With r2SCAN+rVV10, we obtain for Cs2In2TeS3 (C2/c) a magnetic moment per atom of 0.0 μ_B/atom.